{"formula": "PtNiCu3(010) surface", "sg": "Imm2", "case": "3.5 Å slab", "xc": "r2SCAN", "E_vac − E_F [eV]": 4.73}
{"formula": "LaNiCu2(11-20) surface", "sg": "R3m", "case": "4.1 Å slab", "xc": "HSE06", "remark": "doubtful", "E_vac − E_F [eV]": 3.42}
{"formula": "Ni2CuAl5(11-20) surface", "sg": "R3m", "case": "4.2 Å slab", "xc": "PBEsol", "E_vac − E_F [eV]": 4.42}
{"formula": "MoPd7", "sg": "I4/mmm", "case": "(100) surface, 5.8 Å film", "xc": "PBEsol", "E_vac − E_F [eV]": 4.95}
{"formula": "Au3Ag4(010) surface", "sg": "Immm", "case": "10.2 Å slab", "xc": "HSE06", "E_vac − E_F [eV]": 4.41}
{"formula": "LaZnAl(110) surface", "sg": "C2/m", "case": "11.8 Å slab", "xc": "r2SCAN", "E_vac − E_F [eV]": 3.11}
{"formula": "Ru2Ni3Cu2", "sg": "R-3m", "case": "(11-20) surface, 6.5 Å film", "xc": "r2SCAN", "E_vac − E_F [eV]": 4.45}
{"formula": "Zr4Mn(100) surface", "sg": "I4/m", "case": "11.7 Å slab", "xc": "vdW-DF-C09", "E_vac − E_F [eV]": 2.93}
{"formula": "VRh2Ga(100) surface", "sg": "I4/mmm", "case": "7.8 Å slab", "xc": "r2SCAN+D3(BJ)-ATM", "E_vac − E_F [eV]": 4.38}
{"formula": "MgNi2Al(110) surface", "sg": "Fm-3m", "case": "6.2 Å slab", "xc": "LDA", "E_vac − E_F [eV]": 4.24}
{"formula": "PdNi3(10-10) surface", "sg": "R-3m", "case": "5.2 Å slab", "xc": "HSE06", "remark": "doubtful", "E_vac − E_F [eV]": 4.38}
{"formula": "ZrTa5Mo6", "sg": "Immm", "case": "(001) surface, 6.8 Å film", "xc": "BLYP", "E_vac − E_F [eV]": 3.91}
{"formula": "CrCo2Ge(110) surface", "sg": "Fm-3m", "case": "6.0 Å slab", "xc": "HSE06", "remark": "doubtful", "E_vac − E_F [eV]": 4.37}
{"formula": "ScVFe2(110) surface", "sg": "P4/mmm", "case": "10.3 Å slab", "xc": "WC", "E_vac − E_F [eV]": 3.54}
{"formula": "Fe3B2(101) surface", "sg": "P4/mbm", "case": "7.5 Å slab", "xc": "r2SCAN", "remark": "doubtful", "E_vac − E_F [eV]": 4.32}
{"formula": "Ba2Au3(11-20) surface", "sg": "R-3m", "case": "11.9 Å slab", "xc": "PBEsol", "E_vac − E_F [eV]": 2.92}
{"formula": "Ba5Sr2Au2(11-20) surface", "sg": "P-3m1", "case": "8.9 Å slab", "xc": "r2SCAN", "E_vac − E_F [eV]": 2.37}
{"formula": "Nb3Ge2", "sg": "P4/mbm", "case": "(100) surface, 3.4 Å film", "xc": "optB88-vdW", "E_vac − E_F [eV]": 4.59}
{"formula": "GeO2", "case": "thin (001)-oriented layer, around 10 angstroms thick, outermost oxygen swapped out for sulfur", "xc": "PBEsol", "remark": "doubtful", "E_vac − E_F [eV]": 5.13}
{"formula": "Ag3Br2Cl2(110) surface", "sg": "P-1", "case": "9.2 Å slab", "xc": "LDA", "E_vac − E_F [eV]": 6.46}
{"formula": "Pt2AgZn2", "case": "thin (100)-oriented layer, thickness t ≈ 7 Å (ordered-cell indices), Ni substitution at the outermost Pt sites", "xc": "MVS", "E_vac − E_F [eV]": 4.21}
{"formula": "HfZr2Zn3(110) surface", "sg": "P4/mmm", "case": "4.6 Å slab", "xc": "SOGGA", "remark": "doubtful: the cell's symmetry or starting geometry may have kept it from a lower structure", "E_vac − E_F [eV]": 4.14}
{"formula": "Ta2NbRu3(110) surface", "sg": "P4/mmm", "case": "8.6 Å slab", "xc": "PBEsol", "E_vac − E_F [eV]": 4.63}
{"formula": "Hf2ZrIrAu2Al3", "sg": "Amm2", "case": "(010) surface, 11.6 Å film", "xc": "HSE06", "E_vac − E_F [eV]": 3.68}
{"formula": "Au2CuSn3(11-20) surface", "sg": "P6_322", "case": "11.1 Å slab", "xc": "HISS", "E_vac − E_F [eV]": 4.57}
{"formula": "Sc3RhCo2Ge3(010) surface", "sg": "Amm2", "case": "22.1 Å slab", "xc": "r2SCAN+rVV10", "E_vac − E_F [eV]": 3.76}
{"formula": "ZrIr2Si", "case": "(001) film, about 10 Å thick (on the ordered crystal's own axes), with Co for the outermost Ir", "xc": "r2SCAN", "remark": "doubtful", "E_vac − E_F [eV]": 3.90}
{"formula": "Hf5Ru4Ni(110) surface", "sg": "P4/mmm", "case": "4.5 Å slab", "xc": "PBEsol", "E_vac − E_F [eV]": 4.11}
{"formula": "ZrW4Mo5(110) surface", "sg": "P4/mmm", "case": "6.7 Å slab", "xc": "vdW-DF3-opt2", "E_vac − E_F [eV]": 4.89}
{"formula": "Mg2Rh2Al", "sg": "P4/mbm", "case": "(100) surface, 12.6 Å film", "xc": "PBEsol", "E_vac − E_F [eV]": 3.76}
{"formula": "BaSnBi2(110) surface", "sg": "Cmcm", "case": "9.0 Å slab", "xc": "HSE06", "E_vac − E_F [eV]": 2.77}
{"formula": "Nb2CoSi2", "sg": "C2/m", "case": "(010) surface, 3.7 Å film", "xc": "r2SCAN", "E_vac − E_F [eV]": 4.51}